With Boltzmann equation in r2SCAN+U, we obtain for Mn1 O6 Sn2 (P4_2/mnm, no. 136) a proportion of κ_lat due to intermode phonon tunnelling at 300 K (Boltzmann transport, r²SCAN+U) of 1.01 % and a mean relative phonon linewidth at 300 K (r2SCAN+U) of 0.8 %.